| crystal | space group | system | theory | remark | electron affinity χ [eV] |
|---|---|---|---|---|---|
| Rb5H3Cl2 | C2/m | (010) surface, 6.5 Å film | HSE12s | doubtful: the cells may differ in a second way, such as a distortion that only some of them made, so their differences needn't come from the stated change | 0.7 |
| Zn5S4Te | I-4 | (100) surface, 8.7 Å film | PBEsol | - | 3.9 |
| Mo$_3$S$_2$Se$_3$Te | Cm | atomically thin sheet, 2 layers | HISS | doubtful | 3.6 |
| (010)-oriented Ba$_2$CaS$_3$ surface | Immm | 12.3 Å film | PBEsol | - | 2.3 |
| BiSb$_3$SeTe$_5$ | Cm | atomically thin sheet, 1 layer | r²SCAN+D4 | doubtful | 4.2 |
| H$_3$CdSI$_3$ | P1 | atomically thin sheet, 2 layers | r²SCAN+rVV10 | doubtful | 3.0 |
| (11$\bar{2}$0)-oriented In$_3$GaPAs$_3$ surface | P3m1 | 4.2 Å film | PBEsol | - | 3.7 |
| (010)-oriented SnTaNbO$_6$ surface | Cm | 5.8 Å film | mBEEF | - | 4.1 |